First-principles data

Compound, Case, Theory, Remark, Total energy relative to the perovskite end members (0.5 BaTiO₃ + 0.5 BaZrO₃) [meV per formula unit]
perovskite-type BaTiO₃/BaZrO₃ superlattice with (110) interfaces, "1/1 cation-layer stacking, stress-free", r2SCAN+rVV10, not checked against measurements, 1.2